Within r²SCAN molecular dynamics, one impact of a neutral 25 eV F atom on pristine TiN(100) (normal incidence, on a line 1.08 Å from N at the top and 1.12 Å from Ti 0.2 Å below the top, slab at 0 K, depth measured down from the highest host atom, negative above it) (remark: one trajectory, not a mean) is found to have a shortest projectile–atom distance in the 29.6 fs snapshot of 1.50 angstrom, a shortest projectile–atom distance in the 47.2 fs snapshot of 2.30 angstrom, a shortest projectile–atom distance in the 118.1 fs snapshot of 2.71 angstrom, a shortest projectile–atom distance in the 197.5 fs snapshot of 2.55 angstrom, a shortest projectile–atom distance in the 291.1 fs snapshot of 2.35 angstrom and a shortest projectile–atom distance in the 399.5 fs snapshot of 1.81 angstrom.

One impact of a neutral 25 eV Xe atom on reconstructed F-terminated amorphous SiO2 (polar angle 0°, aim 0.1 Å from highest Si, trajectory clearing F at 0.8 Å above the top by 0.89 Å and Si at 0.4 Å below the top by 0.10 Å, T_slab = 0 K, depth origin at the host's highest atom, positive downward) was studied in r²SCAN molecular dynamics (remark: one trajectory, not a mean; a learned potential made the glass), where its shortest projectile–atom distance in the 1.3 fs snapshot equals 3.63 angstrom, its shortest projectile–atom distance in the 11.6 fs snapshot equals 3.03 angstrom, its shortest projectile–atom distance in the 22.4 fs snapshot equals 2.44 angstrom, its shortest projectile–atom distance in the 33.6 fs snapshot equals 2.08 angstrom, its shortest projectile–atom distance in the 46.3 fs snapshot equals 2.37 angstrom and its shortest projectile–atom distance in the 62.8 fs snapshot equals 2.03 angstrom.

Within r²SCAN molecular dynamics, one impact of a neutral 15 eV Ar atom on two-dimensional WSe2 monolayer (incidence 0° from the normal, target 0.1 Å from the outermost W, straight path 1.84 Å and 1.87 Å from two Se atoms at the top, T_slab = 0 K, depth counted down from the host's highest atom, negative above) (remark: one trajectory, not a mean) is found to have a shortest projectile–atom distance in the 1.3 fs snapshot of 3.90 angstrom, a shortest projectile–atom distance in the 8.9 fs snapshot of 3.34 angstrom, a shortest projectile–atom distance in the 16.7 fs snapshot of 2.83 angstrom, a shortest projectile–atom distance in the 24.9 fs snapshot of 2.39 angstrom, a shortest projectile–atom distance in the 35.9 fs snapshot of 2.15 angstrom and a shortest projectile–atom distance in the 38.7 fs snapshot of 2.15 angstrom.

Within r²SCAN molecular dynamics, one impact of a neutral 50 eV Ar atom on β-Si3N4(0001) terminated by 6.0 NH2 and 6.0 NH per nm², dosed with 5.3 HCl per nm² (θi = 0°, aimed at a spot 0.1 Å from the highest-lying Si atom, trajectory line 1.22 Å from H lying 4.1 Å above the top and 0.33 Å from H lying 3.1 Å above the top, T = 0 K, depth counted down from the host's highest atom, negative above it) (remark: one trajectory, not a mean) is found to have a shortest projectile–atom distance in the 24.3 fs snapshot of 1.98 angstrom, a shortest projectile–atom distance in the 30.1 fs snapshot of 2.08 angstrom, a shortest projectile–atom distance in the 63.2 fs snapshot of 2.01 angstrom, a shortest projectile–atom distance in the 150.1 fs snapshot of 2.15 angstrom, a shortest projectile–atom distance in the 273 fs snapshot of 2.36 angstrom and a shortest projectile–atom distance in the 379.4 fs snapshot of 3.40 angstrom.

One impact of a neutral 25 eV Ar atom on unterminated amorphous Al2O3 (normal incidence, impact parameters 0.79 Å to O (0.6 Å deep) and 0.88 Å to Al (1.2 Å deep), slab at 0 K, depth measured from the topmost host atom, positive inward) was studied in r²SCAN molecular dynamics (remark: one trajectory, not a mean; a learned potential made the glass), where its shortest projectile–atom distance in the 1.2 fs snapshot equals 3.36 angstrom, its shortest projectile–atom distance in the 7.1 fs snapshot equals 2.73 angstrom, its shortest projectile–atom distance in the 13.1 fs snapshot equals 2.14 angstrom, its shortest projectile–atom distance in the 19.5 fs snapshot equals 1.74 angstrom, its shortest projectile–atom distance in the 27.5 fs snapshot equals 1.62 angstrom and its shortest projectile–atom distance in the 31 fs snapshot equals 1.68 angstrom.

Within r²SCAN molecular dynamics, one impact of a neutral 25 eV He atom on clean m-HfO2(-111) (normal incidence, impact parameters 0.80 Å to O (1.2 Å deep) and 1.59 Å to Hf (1.2 Å deep), slab at 0 K, depth measured from the topmost host atom, positive inward) (remark: one trajectory, not a mean) is found to have a shortest projectile–atom distance in the 13.1 fs snapshot of 1.60 angstrom, a shortest projectile–atom distance in the 15.2 fs snapshot of 1.78 angstrom, a shortest projectile–atom distance in the 26 fs snapshot of 1.18 angstrom, a shortest projectile–atom distance in the 41.7 fs snapshot of 1.32 angstrom, a shortest projectile–atom distance in the 85.3 fs snapshot of 1.54 angstrom and a shortest projectile–atom distance in the 179.6 fs snapshot of 1.86 angstrom.

Within r²SCAN molecular dynamics, one impact of a neutral 35 eV Ar atom on clean Ru(0001) (θ = 0° from the surface normal, impact parameter b = 0.77 Å (Ru, top layer) and 1.30 Å (Ru, depth 2.0 Å), T_slab = 0 K, depth = 0 at the topmost host atom, negative above) (remark: one trajectory, not a mean) is found to have a shortest projectile–atom distance in the 1 fs snapshot of 4.09 angstrom, a shortest projectile–atom distance in the 6 fs snapshot of 3.46 angstrom, a shortest projectile–atom distance in the 11 fs snapshot of 2.83 angstrom, a shortest projectile–atom distance in the 16 fs snapshot of 2.21 angstrom, a shortest projectile–atom distance in the 21.4 fs snapshot of 1.64 angstrom and a shortest projectile–atom distance in the 25.3 fs snapshot of 1.47 angstrom.